First-principles data

Bi substituting for V in V3S4 in P63/m (1 in 12) was studied in r2SCAN+SOC (remark: doubtful: it includes the strain energy of another functional's geometry), where its substitution energy equals 5.08 eV.
Within HSE, the (100) face of monoclinic Ba$_{2}$SrB$_{2}$O$_{6}$ in No. 12 (8.5 Å thick) is found to have a calculated smallest direct gap of 4.086 eV.
Within r²SCAN, the (112̄0) trigonal RbNiInCl₆ surface in P312, #149 (slab thickness = 12.7 Å) is found to have a largest spin moment on one atom of 1.626 μB.
The (010) face of orthorhombic Ti$_{5}$Ge in No. 65 (12.7 Å thick) was studied in PET-OMAD-S (machine-learned potential), where its surface energy equals 1.95 J/m2.